Task: estimate the DD-r2SCANH with spin-orbit coupling result for Cu3PSSe3 (No. 31).
Answer: lowest direct band-to-band transition energy minus band gap in DD-r2SCANH 0.00 eV

Task: estimate the DD-r2SCANH with spin-orbit coupling result for LaCd2SbO6 (Pc).
Answer: lowest direct band-to-band transition energy minus band gap in DD-r2SCANH 0.00 eV

Task: estimate the DD-r2SCANH result for inverse spinel dimagnesium titanate (No. 74).
Answer: lowest direct band-to-band transition energy minus band gap in DD-r2SCANH 0.04 eV

Q: What does DD-r2SCANH with spin-orbit coupling give for rock-salt YN (Fm-3m)?
A: The lowest direct band-to-band transition energy minus band gap in DD-r2SCANH is 0.39 eV.

Q: What does DD-r2SCANH with spin-orbit coupling give for Rb2TaO3(OH) (Cm)?
A: The lowest direct band-to-band transition energy minus band gap in DD-r2SCANH is 0.70 eV.

Task: estimate the DD-r2SCANH with spin-orbit coupling result for CsICl2 (cesium dichloroiodate) (No. 166).
Answer: lowest direct band-to-band transition energy minus band gap in DD-r2SCANH 0.23 eV

Q: What does DD-r2SCANH with spin-orbit coupling give for Cs3NbF8 (I-42m)?
A: The lowest direct band-to-band transition energy minus band gap in DD-r2SCANH is 0.01 eV.

Q: What does DD-r2SCANH with spin-orbit coupling give for ZnZrO3 (R3c)?
A: The lowest direct band-to-band transition energy minus band gap in DD-r2SCANH is 0.00 eV.